Dy2O3 (space group Ia-3), rhodium dopant on a dysprosium site, Wyckoff 8a site, 6-fold coordinated by O, mean neighbour distance 2.28 Å | r²SCAN | Bader charge of the Rh atom in charge state -3 -0.01 e | Bader charge of the Rh atom in charge state -4 -0.46 e